Si substituting for Cu at the coincidence interface of Al-terminated θ-CuAl2(001) with two sheets of graphene, most stable site, one solute atom per 1.08 nm², matched at 3:20 surface cells, rotated by 15°, graphene strained by 3.5% and -0.4%; r²SCAN+rVV10 (remark: an idealized interface, with no sites tried inside the graphene); distance between the silicon solute and its closest copper neighbor 2.45 Å; distance between the silicon solute and its closest aluminum neighbor 2.57 Å; silicon solute atomic volume from Voronoi analysis 15.7 Å3
Si at the Σ17 (410)[001] symmetric tilt grain boundary in fcc Cu, most stable site, one solute atom per 0.79 nm²; r²SCAN; distance between the silicon solute and its closest copper neighbor 2.27 Å; Bader partial charge of the Si impurity atom 0.18 e; silicon solute atomic volume from Voronoi analysis 11.5 Å3